r2SCAN with spin–orbit coupling run on Ga4GeSb2Te (space group I-42m), holes (remark: The undoped crystal's own electrons and holes change the coefficient by 10 μV/K or more up to 10¹⁸ per cm³ at 600 K and up to 10¹⁹ at 900 K, and the second set's often at heavier doping and lower temperature too. Those values, of which some even have their sign reversed, hang on the gap, and on giving electrons and holes the same relaxation time. r2SCAN usually makes a gap too narrow. HSE06 gives these bands a gap of 0.74 eV) finished: peak τ-scaled power factor σS²/τ at 300 K under the constraint abs(S) ≥ 100 μV K⁻¹ = 4.4 ×10¹⁰ W/(m K² s), peak τ-scaled power factor σS²/τ at 600 K under the constraint abs(S) ≥ 100 μV K⁻¹ = 16 ×10¹⁰ W/(m K² s), peak τ-scaled power factor σS²/τ at 900 K under the constraint abs(S) ≥ 100 μV K⁻¹ = 38 ×10¹⁰ W/(m K² s)